Computed values

rocksalt yttrium bismuthide in Fm3̄m | r2SCAN+SOC | VRH Poisson's ratio 0.246 | longitudinal wave speed cL in a polycrystal 3.684 km s⁻¹ | polycrystalline transverse sound velocity 2.138 km s⁻¹ | elastic Debye temperature θD 223.7 K
cubic caesium lead iodide | DFT (r2SCAN) | VRH Poisson's ratio 0.298 | longitudinal wave speed cL in a polycrystal 2.412 km s⁻¹ | polycrystalline transverse sound velocity 1.295 km s⁻¹ | elastic Debye temperature θD 115.9 K
gallium(III) arsenide, fixed GaP cell | DFT (PBE) | VRH Poisson's ratio 0.317 | longitudinal wave speed cL in a polycrystal 5.377 km s⁻¹ | polycrystalline transverse sound velocity 2.784 km s⁻¹ | elastic Debye temperature θD 337.1 K; vs measured: unstrained GaAs (F-43m): Poisson's ratio = 0.24, longitudinal speed of sound = 5.24 km/s, transverse speed of sound = 3.35 km/s (300 K), Debye temperature = 362 K (273.2 K, calorimetric)
willemite-II silicon nitride | DFT (r2SCAN) | VRH Poisson's ratio 0.250 | estimated Vickers hardness (empirical correlation) 24.87 GPa | longitudinal wave speed cL in a polycrystal 11.91 km s⁻¹ | polycrystalline transverse sound velocity 6.875 km s⁻¹ | elastic Debye temperature θD 1071 K; vs measured: Si3N4 (phase not stated): Poisson's ratio = 0.26 (ceramic, hot pressed), Knoop hardness = 16.67 GPa, longitudinal speed of sound = 10607 m/s, or 10.607 km/s (ceramic), transverse speed of sound = 6.2 km/s, Debye temperature = 1248 K
cuprite-type gold(I) oxide | DFT (r2SCAN) | VRH Poisson's ratio 0.478 | longitudinal wave speed cL in a polycrystal 3.072 km s⁻¹ | polycrystalline transverse sound velocity 0.623 km s⁻¹ | elastic Debye temperature θD 81.46 K
zincblende cadmium(II) sulfide | optB88-vdW | VRH Poisson's ratio 0.373 | longitudinal wave speed cL in a polycrystal 4.071 km s⁻¹ | polycrystalline transverse sound velocity 1.829 km s⁻¹ | elastic Debye temperature θD 206.9 K; vs measured: CdS (P63mc): Poisson's ratio = 0.38; CdS (hexagonal, P63mc): Debye temperature = 215 K; CdS (hexagonal, point group 6mm, P63mc): longitudinal speed of sound = 4500 m/s (single crystal, extensional mode), transverse speed of sound = 1800 m/s (single crystal, shear mode)
potassium chloride | DFT (PBE) | VRH Poisson's ratio 0.261 | longitudinal wave speed cL in a polycrystal 3.876 km s⁻¹ | polycrystalline transverse sound velocity 2.203 km s⁻¹ | elastic Debye temperature θD 228.6 K; vs measured: Poisson's ratio = 0.29 (rocksalt), longitudinal speed of sound = 3.88 km/s (sylvite), transverse speed of sound = 2.19 km/s (isotropic average), Debye temperature = 231 K (single crystal)
cubic La₃InB in Pm3̄m | DFT (PBEsol) | VRH Poisson's ratio 0.271 | longitudinal wave speed cL in a polycrystal 3.717 km s⁻¹ | polycrystalline transverse sound velocity 2.083 km s⁻¹ | elastic Debye temperature θD 224.2 K